| crystal | space group | experimental value | theory | density [g/cm³] | energy above competing phases [meV/atom] | cohesive energy [eV/atom] |
|---|---|---|---|---|---|---|
| 2-MnP₄ | No. 2 | density = 4.065 g/cm³ (triclinic 2-layer (2L), 298 K, X-ray density) | DFT-r2SCAN | 4.10 | -72 | 3.70 |